r2SCAN run on Y3Co3Ga8 [Immm] finished: formation energy = -0.51 eV/atom
r²SCAN+U+rVV10 run on K3Na3VBr8 [R-3m] finished: conduction-band density-of-states effective mass = 2.0 m₀, effective density of states in the conduction band at 300 K = 7.1e+19 cm⁻³, splitting between the lowest CB and the next like-spin CB = 0.21 eV, ΔE from CBM to opposite-spin CBM = 0.34 eV, hole eff. mass = 27 m₀, hole DOS effective mass = 15 m₀
r2SCAN run on HfCu2Zn [P63/mmc] finished: DOS(EF) = 0.46 per eV per atom
r²SCAN+rVV10 run on Ca2AcPaSe6 [R3] finished: EFG tensor eigenvalue Vzz for Ac = 10.3 ×10²¹ V/m², Ac-site field-gradient asymmetry parameter = 0.00, EFG tensor eigenvalue Vzz for Pa = -4.87 ×10²¹ V/m², Pa-site field-gradient asymmetry parameter = 0.00
HSE06 run on AuSe6Br2 [P-1] finished: size of the largest magnetic moment inside any gold atomic sphere = 0.32 Bohr magnetons, size of the largest magnetic moment inside any bromine atomic sphere = 0.13 Bohr magnetons
r²SCAN+U shifted to the HSE06 gap run on Ba2AgNi3F12 [C2/m] finished: theoretical energy difference ΔE (absorption onset minus band gap) = 0.08 eV, direct absorption onset at α = 10 μm⁻¹ = 4.80 eV, α at 589 nm (direct transitions only) = 1.6 per μm, ideal solar cell efficiency for a 0.5 μm thick absorber with direct absorption only = 19.2 %
r2SCAN run on Y2AuIn [Amm2] finished: mean Bader atomic volume of yttrium = 17.4 Å^3, mean Bader atomic volume of gold = 34.5 Å^3, mean Bader atomic volume of indium = 33.6 Å^3
r2SCAN run on La2AgAl7 [P4mm] finished: modulus of rigidity = 45.8 GPa, Young's modulus E = 115 GPa, Poisson's ratio σ = 0.25, ρ_calc = 4.51 g/cm^3, B = 77.1 GPa, AU = 0.18
r²SCAN+rVV10 shifted to the HSE06 gap run on Rb2CdBr3Cl [Immm] finished: refractive index na at 589 nm = 1.75, refractive index nb at 589 nm = 1.79, index of refraction along c at a wavelength of 589 nm = 1.79
r2SCAN run on FePd4 [I4/m] finished: NN Pd–Pd separation = 2.72 angstrom, shortest Fe–Pd bond length = 2.73 angstrom
r²SCAN+rVV10 run on Tl6ReCl12 [R-3] finished: size of the spin moment per rhenium atom with spin-orbit interaction included = 1.22 Bohr magnetons, spin contribution to the total magnetic moment with SOC = 0.96 μB per formula unit
r2SCAN run on Ta2Ni3Si [P63/mmc] finished: theoretical band-gap energy (incl. SOC) = 0.00 eV